{"formula": "Ga2AgPd", "sg": "P4/nmm, no. 129", "xc": "DFT-r2SCAN", "E_form [eV atom⁻¹]": -0.31}
{"formula": "CuPtSe2", "sg": "Immm", "xc": "r2SCAN+rVV10", "remark": "the magnetic order is undecided", "maximum local magnetic moment [Bohr magnetons]": 0.05, "magnetic polarization J [T]": 0.02, "magnitude of the spin polarization at the Fermi level [%]": 15, "energy change from FM to the most stable non-FM ordering [meV per magnetic atom]": 0.0}
{"formula": "HfNa2S3", "sg": "Fddd, no. 70", "xc": "DFT-HSE06", "ESW width vs Na [V]": 1.88}
{"formula": "Cs2BaTe2", "sg": "Ibam", "case": "(110) surface", "xc": "r2SCAN+rVV10", "γ_surf [J m⁻²]": 0.29}
{"formula": "Fe2MoO4", "sg": "C2/m", "xc": "r2SCAN+U, by a search for non-collinear orders", "net moment μ_net with unconstrained spin directions [μB per formula unit]": 0.37}
{"formula": "Ruddlesden-Popper Zr2Ba3S7", "sg": "P42/mnm, no. 136", "xc": "DFT-r2SCAN", "high-frequency dielectric constant ε_∞ (r2SCAN)": 6.94}
{"formula": "CuNa2O2", "sg": "Immm, no. 71", "xc": "r2SCAN+U", "net magnetic moment μ [μB/atom]": 0.00}
{"formula": "Ru2FeMn", "sg": "Ama2, no. 40", "xc": "DFT-PBEsol", "shear modulus μ [GPa]": 170, "Young's modulus [GPa]": 412}
{"formula": "Al2Se3", "sg": "R3m", "xc": "r2SCAN+rVV10", "ρ_calc [g/cm³]": 4.20, "E_coh [eV atom⁻¹]": 4.09, "expt.": "Al2Se3 (phase not stated): cohesive energy 3.93 eV per atom (heats of formation); Al2Se3 (α): density 3.91 g/cm³"}
{"formula": "SnV3O8", "sg": "P1", "xc": "r2SCAN+U", "remark": "not an altermagnet", "current spin polarization along the optimal direction [%]": 0.00, "largest altermagnetic band splitting [eV]": 0.00, "avg. altermagnetic splitting ΔE_avg [eV]": 0.000}
{"formula": "AlZn3Sb3", "sg": "P-4m2, no. 115", "xc": "r2SCAN+rVV10", "E_form [eV atom⁻¹]": -0.05}
{"formula": "RuMn3TiP4", "sg": "P21/m, no. 11", "xc": "r2SCAN+rVV10", "ρ_calc [g/cm³]": 6.53, "E_hull (compound itself excluded from the hull) [meV atom⁻¹]": 402, "E_coh [eV atom⁻¹]": 4.41, "electronic density of states at the Fermi level N(E_F) [per eV per atom]": 0.38}
{"formula": "Cr2Ti4SiC5", "sg": "P63/mmc, no. 194", "case": "double counting: fixed, bands: r2scan, kelvin: 600", "xc": "r2SCAN+DMFT at 600 K with a fixed double counting", "relative DMFT spectral weight of the magnetic ions at the poorer gap edge (taken as 0 for no gap or a gap set by a wide band) [%]": 0.00}
{"formula": "Nb4SiC3 MAX phase", "xc": "DFT-r2SCAN", "E_form [eV atom⁻¹]": -0.61}
{"formula": "MnCo3Al4", "sg": "P4/mmm", "xc": "DFT-r2SCAN", "shear modulus μ [GPa]": 105, "Young's modulus [GPa]": 252}
{"formula": "In3Pd2Co4Sc3", "sg": "I4/mmm, no. 139", "xc": "DFT-r2SCAN", "volume per atom [Å³ per atom]": 16.0}
{"formula": "BeB9O16H3", "sg": "P1, no. 1", "xc": "the RPA on the volume (on r2SCAN's orbitals)", "volume in the random-phase approximation [Å³ per atom]": 7.00}
{"formula": "Ir2O3F", "sg": "P-1", "xc": "DFT-r2SCAN", "remark": "the magnetic order is undecided", "net magnetic moment μ [μB/atom]": 0.03}
{"formula": "Cr5Sc5HgF30", "sg": "I-4, no. 82", "xc": "r2SCAN+U", "calculated band gap [eV]": 2.04}
{"formula": "ordered CdTe0.25Se0.75", "sg": "R3m, no. 160", "xc": "r2SCAN+rVV10", "net magnetic moment μ [μB/atom]": 0.00}
{"formula": "Ag3NiNbO5", "sg": "C2/m", "xc": "r2SCAN+U", "ρ_calc [g/cm³]": 6.87, "E_hull (compound itself excluded from the hull) [meV atom⁻¹]": 32}
{"formula": "Cu3InO6", "sg": "Cmmm", "xc": "r2SCAN+U", "E_form [eV atom⁻¹]": -0.86}
{"formula": "Rh2SrSe4", "sg": "P2/c, no. 13", "xc": "DFT-r2SCAN", "volume per atom [Å³ per atom]": 22.8}
{"formula": "Al5InMn3", "sg": "P4/nmm, no. 129", "xc": "DFT-r2SCAN", "remark": "the magnetic order is undecided", "net magnetic moment μ [μB/atom]": 0.33}
{"formula": "Ge2Se5", "sg": "P41212, no. 92", "xc": "r2SCAN+rVV10", "ρ_calc [g/cm³]": 4.29, "E_hull (compound itself excluded from the hull) [meV atom⁻¹]": 64, "E_coh [eV atom⁻¹]": 3.28}
{"formula": "Cu2SiO3(SeO3)", "sg": "P21/c", "xc": "r2SCAN+rVV10", "ρ_calc [g/cm³]": 4.52, "E_hull (compound itself excluded from the hull) [meV atom⁻¹]": 107, "E_coh [eV atom⁻¹]": 4.67}
{"formula": "GeSbBr8", "sg": "P-1", "xc": "PET-MAD, harmonic, on a structure that the potential relaxed and DFT didn't", "MLIP-predicted lowest ω_opt(Γ) (< 0 if imaginary) [cm-1]": 14, "highest zone-centre mode wavenumber from an ML force field neglecting LO/TO splitting [cm-1]": 323, "lowest phonon frequency at cell-doubling wavevectors from a machine-learning potential (negative if imaginary) [cm-1]": 8, "MLIP minimum phonon frequency ω_min (negative if imaginary, otherwise 0) [cm-1]": 0, "phonon ω_max (MLIP) [cm-1]": 326, "MLIP-predicted mean phonon wavenumber [cm-1]": 110}
{"formula": "WSnCoO6", "sg": "Pbcn, no. 60", "xc": "r2SCAN+U+rVV10", "remark": "the magnetic order is undecided", "maximum local magnetic moment [Bohr magnetons]": 2.56, "magnetic polarization J [T]": 0.35, "energy change from FM to the most stable non-FM ordering [meV per magnetic atom]": -1}
{"formula": "GdMoO5", "sg": "P21/c", "xc": "DFT-HSE06", "calculated smallest direct band-gap energy E_g,dir [eV]": 3.88, "calculated band gap including spin-orbit coupling [eV]": 3.76}
{"formula": "MgSe3", "sg": "P-1, no. 2", "case": "no spin", "xc": "r2SCAN+rVV10", "calculated smallest direct band-gap energy E_g,dir [eV]": 0.80}
{"formula": "NaLiHgGe", "sg": "P-1", "case": "(100) surface", "xc": "r2SCAN+rVV10", "ionization potential [eV]": 3.25}
{"formula": "CrCa3O4", "sg": "Pmmm, no. 47", "xc": "DFT-HSE06", "volume per atom [Å³ per atom]": 13.2}